Simulation summary

DFT-r2SCAN run on amorphous In-Ga-Zn oxide (In:Ga:Zn = 1:4:1), Ga atom (with a share of the trapped electrons; neighbours O at 1.93, 1.94 and 1.94 Å; nearest metal Ga at 2.42 Å; 5.1 Å from the defect) at an O vacancy holding one H (charge -1; as H on metal; the missing O was bonded to 2 Ga; nearest metals Ga at 1.9 Å, Ga at 2.3 Å, Zn at 2.6 Å, Ga at 2.9 Å and Zn at 3.0 Å) (remark: a learned potential made the glass; metals trap two of the electrons, and in HSE06 such forms are almost never as stable as charge +1) finished: increase in s-electron count within the atomic sphere relative to the same atom without the defect = 0.15
DFT-r2SCAN run on amorphous Ga-Zn oxide (Ga:Zn = 1:1), Zn atom (with a share of the trapped electrons; neighbours O at 1.95 and 2.10 Å; nearest metal Zn at 2.48 Å; 1.43 Å from the defect) at an O vacancy (charge 0; the missing O was bonded to 1 Ga and 3 Zn; nearest metals Zn at 1.4 Å, Zn at 1.8 Å, Zn at 2.1 Å, Ga at 2.2 Å and Ga at 3.5 Å) (remark: a learned potential made the glass) finished: increase in s-electron count within the atomic sphere relative to the same atom without the defect = 0.13
DFT-r2SCAN run on amorphous oxide of In and Zn in the atomic ratio 1:2, In atom (with a share of the trapped electrons; neighbours O at 2.10, 2.13, 2.17 and 2.18 Å; nearest metal In at 2.91 Å; 2.94 Å from the defect) at interstitial H (charge -1; as a hydroxyl; nearest metals Zn at 2.5 Å, Zn at 2.6 Å, Zn at 2.7 Å, Zn at 2.8 Å and Zn at 2.9 Å) (remark: a learned potential made the glass; it may ionize in a larger cell; metals trap two of the electrons, and in HSE06 such forms are almost never as stable as charge +1; includes a lasting rearrangement of the glass) finished: increase in s-electron count within the atomic sphere relative to the same atom without the defect = 0.07
DFT-r2SCAN run on amorphous Ga-Zn oxide (Ga:Zn = 1:5), Zn atom (with a share of the trapped electrons; neighbours O at 1.92, 1.97 and 2.11 Å; nearest metal Zn at 2.38 Å; 1.75 Å from the defect) at an O vacancy (charge 0; the missing O was bonded to 4 Zn; nearest metals Zn at 1.6 Å, Zn at 1.7 Å, Zn at 1.9 Å, Zn at 2.4 Å and Zn at 3.1 Å) (remark: a learned potential made the glass) finished: increase in s-electron count within the atomic sphere relative to the same atom without the defect = 0.08
DFT-r2SCAN run on amorphous In-Ga-Zn-O (In:Ga:Zn = 1:3:2), Zn atom (with a share of the trapped electrons; neighbours O at 1.93, 1.98 and 2.05 Å; nearest metal In at 2.56 Å; 2.19 Å from the defect) at an O vacancy holding one H (charge -1; as H on metal; the missing O was bonded to 2 In, 1 Ga and 1 Zn; nearest metals Ga at 2.1 Å, In at 2.2 Å, Zn at 2.2 Å, In at 2.4 Å and Zn at 3.2 Å) (remark: a learned potential made the glass; it may ionize in a larger cell; metals trap two of the electrons, and in HSE06 such forms are almost never as stable as charge +1) finished: increase in s-electron count within the atomic sphere relative to the same atom without the defect = 0.10
DFT-r2SCAN run on amorphous Ga-Zn oxide (Ga:Zn = 2:1), Ga atom (with a share of the trapped electrons; neighbours O at 1.86, 1.88 and 2.03 Å; nearest metal Ga at 2.72 Å; 1.51 Å from the defect) at an O vacancy (charge 0; the missing O was bonded to 2 Ga and 1 Zn; nearest metals Ga at 1.5 Å, Ga at 1.7 Å, Zn at 2.6 Å, Zn at 3.2 Å and Ga at 3.6 Å) (remark: a learned potential made the glass) finished: increase in s-electron count within the atomic sphere relative to the same atom without the defect = 0.08
DFT-r2SCAN run on amorphous In-Ga-Zn-O (In:Ga:Zn = 1:2:1), Ga atom (with a share of the trapped electrons; neighbours O at 1.84, 1.91 and 2.02 Å; nearest metal Ga at 2.43 Å; 2.09 Å from the defect) at an O vacancy holding one H (charge -1; as H on metal; the missing O was bonded to 2 Ga and 1 Zn; nearest metals Ga at 1.4 Å, Ga at 2.1 Å, Zn at 2.6 Å, Ga at 2.9 Å and Ga at 3.1 Å) (remark: a learned potential made the glass; it may ionize in a larger cell; metals trap two of the electrons, and in HSE06 such forms are almost never as stable as charge +1) finished: increase in s-electron count within the atomic sphere relative to the same atom without the defect = 0.13
DFT-r2SCAN run on amorphous In-Ga-Zn oxide (In:Ga:Zn = 4:1:1), In atom (with a share of the trapped electrons; neighbours O at 2.06, 2.10, 2.15 and 2.35 Å; nearest metal In at 2.97 Å; 1.94 Å from the defect) at an O vacancy (charge 0; the missing O was bonded to 4 In; nearest metals In at 1.6 Å, In at 1.9 Å, In at 2.0 Å, In at 2.7 Å and In at 3.6 Å) (remark: a learned potential made the glass) finished: increase in s-electron count within the atomic sphere relative to the same atom without the defect = 0.05
DFT-r2SCAN run on amorphous In-Ga-Zn-O (In:Ga:Zn = 3:1:1), Zn atom (with a share of the trapped electrons; neighbours O at 2.07, 2.18, 2.26 and 2.38 Å; nearest metal In at 2.68 Å; 5.28 Å from the defect) at interstitial H (charge -1; as a hydroxyl; nearest metals In at 2.3 Å, Zn at 2.3 Å, Zn at 2.6 Å, In at 2.7 Å and In at 2.8 Å) (remark: a learned potential made the glass; it may ionize in a larger cell; metals trap two of the electrons, and in HSE06 such forms are almost never as stable as charge +1) finished: increase in s-electron count within the atomic sphere relative to the same atom without the defect = 0.08